Calculated properties

We ran CCSD(T)//ωB97X-D3(BJ) on dissociative attachment of a free electron to an isolated PtO molecule producing Pt and O⁻ (remark: not checked against measurements; some of this molecule's thresholds have a large triples correction; includes a large, rough spin-orbit shift; a ground state's spin is unsure) and found that its thermochemical threshold energy at 0 K is 2.64 eV. We ran detailed balance with unit sticking on optB88-vdW//rev-vdW-DF2 on SiH3OCH(CH3)2 adsorbed on Si-terminated C54-TiSi2(111) (remark: the same calculation in rev-vdW-DF2 missed its lab check on binding energies) and found that its log10 of the desorption rate constant in s⁻¹ (200 °C) is 10.3, its log10 of the desorption rate constant in s⁻¹ (300 °C) is 11.5 and its log10 of the desorption rate constant in s⁻¹ (400 °C) is 12.3. When F2 adsorbed on freestanding monolayer h-BN (coverage 0.74 per nm², intact) is calculated with r2SCAN+rVV10 (remark: not checked against measurements; at best metastable, as a reacted form is lower in r2SCAN+rVV10), the adsorption energy (negative if bound) is -0.27 eV. When fluorine trapped by the nickel vacancy in NiSi (Pnma, #62) is calculated with RPBE on rescaled r2SCAN geometries (remark: not checked against measurements), the log10 of the vacancies per host atom needed to trap half of the F (100 °C) is -24.0, the log10 of the vacancies per host atom needed to trap half of the F (400 °C) is -13.4 and the log10 of the vacancies per host atom needed to trap half of the F (800 °C) is -8.5. We ran r2SCAN-D4//ωB97X-D3(BJ) on the gas-phase dissociation InMe(OSiMe3) → In(OSiMe3) + CH3 (remark: not checked against measurements) and found that its bond dissociation energy at 0 K is 0.54 eV. When the (-111) surface plane of HfO2 (P21/c, #14) (baddeleyite structure, axes a < b < c, β = 100°, 15.7 Å slab, relaxed in the 1×1 cell, cut between atomic planes 0.67 Å apart, with O outermost on both sides, for the O atom 0.44 Å below the outermost atom) is calculated with DFT-r2SCAN, the outward displacement from the bulk site is -0.07 Å, the lateral displacement from the bulk site is 0.05 Å, the Bader charge is -1.32 e and the shortest O-Hf distance is 2.078 Å. We ran LAK on r2SCAN geometries on c-Ge (Fd-3m) at a substitutional P doping level of 3.4×10²⁰ cm⁻³ (atomic fraction 0.781%) (periodic array of neutral dopants, at the undoped r2SCAN lattice, no spin-orbit coupling, conduction band edge taken at L) (remark: the same calculation in HSE06 missed its lab check) and found that its computed change in the band gap on doping (between the host-like band edges) is -0.029 eV. When Sn_Ge substitutional impurity in free-standing monolayer GeS with a puckered honeycomb lattice is calculated with r2SCAN+rVV10 (remark: a lower bound, as the guest's own compounds aren't counted; not checked against measurements), the formation energy when neutral (Ge-rich, with Sn from α-Sn) is -0.39 eV and the formation energy when neutral (S-rich, with Sn from α-Sn) is -0.72 eV. We ran ωB97M-V/SMD//B3LYP-D4 on the intermediate in the aqueous cleavage of the Si-N bond of Si(NHSiH3)3-NH2 (a cluster model of silicon nitride) by two HF (3 further explicit waters, etchant at 1 mol/L, its parts already together, associative path; at this point: adduct) and found that its Si-N Wiberg bond order (bond to the leaving group) is 0.44, its intrinsic atomic orbital charge on the central Si is 1.75 e, its intrinsic atomic orbital charge on the leaving N is -0.77 e and its Si-F Wiberg bond order (new bond) is 0.43. When copper diffusing by the vacancy mechanism in ZrC (Fm-3m, #225) (on C's site, paired with a vacancy of C) is calculated with optB86b-vdW on r2SCAN geometries (remark: the same calculation in r2SCAN missed its lab check), the activation energy of diffusion at a fixed vacancy concentration is 2.94 eV. When an isolated neutral Ni–La atom pair (lowest electronic state found, head-on collision, by centre-of-mass energy) is calculated with scalar-relativistic r2SCAN (remark: not checked against measurements; r2SCAN's free La atom has a configuration that isn't the lowest in CCSD(T)), the distance of closest approach (at 1 eV) is 1.658 Å, the distance of closest approach (at 3 eV) is 1.596 Å, the distance of closest approach (at 10 eV) is 1.467 Å, the distance of closest approach (at 30 eV) is 1.291 Å and the distance of closest approach (at 100 eV) is 1.063 Å. We ran RPBE on a single Cu adatom on 1 ML pseudomorphic Cu/W(110) (remark: the same calculation in r2SCAN+rVV10 missed its lab check on metal adatoms; the added element's arrangement is assumed) and found that its adsorption energy from the free atom (negative if bound) is -2.578 eV. When the [1-100](11-27) symmetric tilt GB (tilt axis, then GB plane) in hcp Hf is calculated with PBEsol + Landauer transport (remark: the same calculation in r2SCAN missed its lab check; may depend on the cell's size), the specific resistance is 2.14 fΩ m², the mean electron reflection probability is 56.0 % and the Landauer conductance per area is 0.2618 ×10¹⁵ S/m². When C14 LaOs2 (r2SCAN structure) is calculated with r2SCAN + Boltzmann transport with a constant mean free path (remark: not checked against measurements), the transverse orbital magnetoresistance Δρ/ρ (averaged over three axes, with field times mean free path at 100 T nm) is 2.5 %, the transverse orbital magnetoresistance Δρ/ρ (averaged over three axes, with field times mean free path at 1000 T nm) is 55 %, the longitudinal orbital magnetoresistance Δρ/ρ (averaged over three axes, with field times mean free path at 100 T nm) is 0.86 % and the longitudinal orbital magnetoresistance Δρ/ρ (averaged over three axes, with field times mean free path at 1000 T nm) is 12 %. We ran HSE06 (partly with r2SCAN force constants) + T-matrix and Boltzmann transport on V on Ge's site in diamond-cubic Ge (Fd-3m) (charge -1, 2 unpaired electrons, no free-carrier scattering, 1e20 defects/cm³) (remark: the same calculation in r2SCAN missed its lab check on dopants that give free carriers; leaves out scattering by the defect's spin or reorientation; from a small supercell, whose images affect the defect strongly) and found that its mean phonon-defect scattering rate (0.5 THz) is 0.078 ns⁻¹, its mean phonon-defect scattering rate (1 THz) is 1.5 ns⁻¹, its mean phonon-defect scattering rate (1.5 THz) is 14 ns⁻¹, its mean phonon-defect scattering rate (2 THz) is 110 ns⁻¹, its mean phonon-defect scattering rate (3 THz) is 59 ns⁻¹ and its mean phonon-defect scattering rate (4 THz) is 13 ns⁻¹. When an F atom (bonded to Ga; one of 3 alike) of gaseous gallium trifluoride (GaF3) (isolated molecule) is calculated with HSE06 ΔSCF on r2SCAN+rVV10 geometries (remark: its lab check passed, but lacked some of these elements), the core-level F 1s binding energy (from the vacuum level, calibrated to one measured line) is 692.75 eV and the core-level F 1s binding-energy shift (relative to F bonded to H in gaseous HF) is -1.56 eV. When NH3 adsorbed on Ru(0001) precovered with 1.3 dmbd per nm² (1.59 nm² cell, dmbd: 2,3-dimethylbutadiene) is calculated with rev-vdW-DF2, the net Bader charge on the adsorbate is 0.11 e, the work function change on adsorption is -0.31 eV and the highest harmonic wavenumber of the adsorbate is 3425 cm-1. We ran ωB97X-D3(BJ) on the ligand-exchange pathway from SiH2I2 + Zn(C2H5)2 to SiH2ICH2CH3 + Zn(C2H5)I in the gas phase and found that its activation entropy at 298 K and 1 bar (from separated reactants, singlet path) is -192.6 J/(mol K) and its zero-point contribution to the activation enthalpy (from separated reactants, singlet path) is 4.5 kJ/mol. We ran optB88-vdW//rev-vdW-DF2 on CH2CCHC(CH2)O(ads) on the mixed Sc–Si termination of ScSi(010) (unit cell edges c < a < b) (remark: the same calculation in rev-vdW-DF2 missed its lab check) and found that its formation energy (against CH4(g), H2O(g) and H2(g)) is 3.75 eV. When an O atom (bonded to 2 Hf at 1.99 to 2.12 Å and 1 Ru at 2.30 Å; 1.9 Å into the amorphous HfO2 from the electrode's outer plane) in a stack of amorphous HfO2 layer contacted on both sides by Ru(0001) is calculated with LAK ΔSCF on r2SCAN geometries (remark: atoms' shifts narrowly missed their lab check; one small model of the interface; the stack has a lower, rebuilt form; the shift's zero is unsure by a few tenths of an eV), the core-level O 1s binding-energy shift (relative to the mean line 3 to 5.5 Å from the metal in the amorphous HfO2) is 0.05 eV. We ran ωB97X-D3(BJ) on gaseous WO2H(OiPr)⁺ (doublet, cation of: hydrido(isopropoxo)dioxotungsten) and found that its zero-point energy is 2.979 eV. When a Ga atom (bonded to 5 O; 2.66 Å from the defect) at interstitial H (charge -1; as a hydroxyl; nearest metals Ga at 2.5 Å, In at 2.6 Å, Ga at 2.7 Å, In at 2.7 Å and In at 3.5 Å) in amorphous In-Ga oxide (In:Ga = 1:2) is calculated with HSE06 on r2SCAN geometries (remark: such values missed their lab check; a learned potential made the glass; metals trap two of the electrons, and in HSE06 such forms are almost never as stable as charge +1; includes a lasting rearrangement of the glass), the quadrupole coupling C_Q of ⁷¹Ga is 13.2 MHz. We ran rev-vdW-DF2//r2SCAN+rVV10 on the reaction 1/2 F2(g) → F(surface) on bare Cu(110) following fluorine adsorption, 11.2 × 10¹⁴ cm⁻² F added (0.72 nm² cell) (remark: r2SCAN+rVV10 missed its lab check; a rebuilt layer, which a real surface needn't reach) and found that its mean reaction energy (from zero up to this coverage) is -2.80 eV and its mean reaction energy (from 8.4 per nm² up to this coverage) is -2.47 eV. We ran r2SCAN-D4//ωB97X-D3(BJ) on the appearance of H⁺ from gaseous GaH2(NiPr2) under electron impact (co-products: GaH(NiPr2) + 2 e⁻) (remark: not checked against measurements) and found that its thermochemical threshold energy at 0 K is 16.95 eV.